Computed values

We ran r2SCAN meta-GGA on an O atom (bonded to 2 In and 2 Ga; 3.05 Å from the defect) at interstitial H (charge -1; as H on metal; nearest metals Ga at 1.6 Å, Zn at 2.9 Å, Ga at 3.2 Å, In at 3.2 Å and Ga at 3.3 Å) in am-InGaZnO4 (remark: such values missed their lab check; a learned potential made the glass; usually not the lowest form at this charge) and found that its NQCC C_Q for ¹⁷O is -1.73 MHz and its η (EFG) is 0.47.
When TiSi2 growth on silicon-terminated C49-TiSi2(021) (indexed with a < c < b) by thermal ALD with sequential TiCl4 and Si3H8 pulses (doses: 10 Pa for 2 s then 100 Pa for 10 s, with 5 s purges) is calculated with a mean-field microkinetic model on rev-vdW-DF2 (worse than guessing on published processes) (remark: this model missed its lab check; some by-products' volatility is assumed; self-limited growth), the net Si GPC at 300 °C is 0.88 atoms/nm², the net Ti GPC at 300 °C is 0.44 atoms/nm², the net Si GPC at 400 °C is 4.5 atoms/nm² and the net Ti GPC at 400 °C is 2.2 atoms/nm².
We ran r2SCAN+rVV10 on substitutional Cu on the Se site in freestanding 2H-MoSe2 monolayer (remark: not checked against measurements) and found that its formation energy when neutral (from fcc Cu and solid Se) is 3.57 eV.
We ran RPBE on Br2 adsorbate on a clean NiSi(010) substrate, space group Pnma (No. 62, standard setting), b shortest (coverage 0.89 per nm², reacted: split into 2 × Br (on Si), 1 Br-Br bond opened) (remark: not checked against measurements; the thin slab distorts; the surface is metastable, as it has a lower form) and found that its reaction energy for chemisorption from the gas, with reaction at the surface (negative = exothermic) is -3.47 eV.
We ran ωB97M-V//ωB97X-D3(BJ) on gaseous NiH(dmap) (name: (1-dimethylamino-2-propoxo)hydridonickel) and found that its anion relaxation energy (E_relaxed − E_neutral geometry) is -0.27 eV.
When RhI3⁻ formation by electron attachment to gas-phase RhI4 with loss of a neutral iodine atom is calculated with ωB97M-V//ωB97X-D3(BJ) (remark: not checked against measurements; unsure, as CCSD(T) disagrees; a ground state's spin is unsure), the Eth (thermochemical, 0 K) is -2.85 eV.
We ran PBE0-D3(BJ)//ωB97X-D3(BJ) on gaseous Mo(CNMe) (name: (methyl isocyanide)molybdenum) (remark: not checked against measurements; a ground state's spin is unsure) and found that its IP_ad is 5.44 eV, its vertical first electron affinity is 0.59 eV and its adiabatic electron affinity is 0.64 eV.
We ran r2SCAN+rVV10//rev-vdW-DF2 on the reaction Al(CH3CH(CH3)O)(CH3)* → Al(CH3)* + CH3CH(CH3)O* on Al-terminated Al3Ti(110) (remark: the same calculation in rev-vdW-DF2 missed its lab check; the saddle has no imaginary mode on a rigid slab) and found that its Ea from the adsorbed reactant is 0.60 eV.
We ran PBE0-D3(BJ)//ωB97X-D3(BJ) on gaseous CHCl2I (name: dichloroiodomethane) and found that its IP_vert is 9.68 eV and its IP_ad is 9.61 eV.
When the N-N pair (N_O–N_O) in alpha-aluminium oxide (defect charge +2, C1 point symmetry) is calculated with r2SCAN meta-GGA, the N-N bond distance at the defect site is 1.294 Å and the net integrated spin magnetization is 2 μB.
When brookite titania in Pbca is calculated with RPBE//rev-vdW-DF2 (remark: not checked against measurements), the harmonic-phonon reaction free energy for formation from solid Ti and O2 gas (200 °C, 1 bar) is -2.532 eV atom⁻¹, the harmonic-phonon reaction free energy for formation from solid Ti and O2 gas (300 °C, 1 bar) is -2.469 eV atom⁻¹ and the harmonic-phonon reaction free energy for formation from solid Ti and O2 gas (400 °C, 1 bar) is -2.408 eV atom⁻¹.
When the reaction C4H12NSi* + H2O → C4H13NOSi + H* at a full inhibitor layer of bis(dimethylamino)dimethylsilane (bound by SiMe2(NMe2)2 → SiC4H12N* + C2H6N*; 1.1 per nm²) on bare TiN(100) (1.78 nm² cell, gas at 10 Pa) is calculated with transition-state theory on rev-vdW-DF2//r2SCAN+rVV10 (remark: r2SCAN+rVV10 missed its lab check on layers' densities and losses; from a constrained structure, not a true saddle; its electronic state is in doubt; with estimated vibrations), the lg of the reactive collision probability at the surface at 250 °C is -18.8.
When InGaZnO4 in the R3m structure with 25% Sn occupancy of the Ga positions (dopant density 3.1×10²¹ cm⁻³) (crystalline, Ga and Zn in distinct layers, ordered neutral dopants, lattice constants fixed at pristine r2SCAN values, SOC neglected) is calculated with LAK on r2SCAN geometries (remark: not checked against measurements), the zone-folding-corrected Fermi velocity ratio vF(doped)/vF(undoped band) is 0.96, the unfolded-band spectral weight at kF is 84 %, the relative Sn weight in the band's Fermi-surface states is 16 % and the projected weight of the undoped band on the atom to be replaced, at the Fermi surface is 4.5 %.
We ran transition-state theory on HSE06-D3(BJ)//r2SCAN+rVV10 on the ligand transfer F* + TiCl4 → Cl* + TiFCl3, which hands Cl to a top Hf atom (originally bonded to 5 F and 1 O) on a-HfO2 with 6.7 F/nm² (1.19 nm² slab cell) (remark: r2SCAN+rVV10 missed its lab check on barriers; a higher saddle may lie on the way; a lower path may exist; a more strongly bound state lies off this path; much of the barrier may be the way back from a partly reacted state; one patch of a glass that a learned potential made; the barrier may be largely the molecule's release from another site; the products lie above the transition state; the surface is metastable, as it has a lower form) and found that its log10 k_ads→TS (s⁻¹) at 150 °C, adsorbed state as reactant is 2.5, its log10 k_ads→TS (s⁻¹) at 250 °C, adsorbed state as reactant is 4.6 and its log10 k_ads→TS (s⁻¹) at 350 °C, adsorbed state as reactant is 6.0.
When wurtzite AlN with Ga on 4.17% of the cation sites and Lu on 4.17% of the cation sites (stress-free, one quasi-random Al44Ga2Lu2N48 cell) is calculated with r2SCAN+rVV10 (remark: this method missed its lab check), the high-frequency dielectric constant perpendicular to the c axis is 4.35 and the εzz^∞ (z ∥ c) is 4.53.
When gaseous RhCp(PF3)⁺ (doublet, cation of: (cyclopentadienyl)(trifluorophosphine)rhodium) is calculated with ωB97X-D3(BJ), the shortest Rh–C bond length (central atom to ligand) is 2.142 Å, the maximum centre-to-ligand Rh–C distance is 2.255 Å, the R_Rh–P is 2.234 Å and the cyclopentadienyl–rhodium–phosphorus angle is 127 degrees.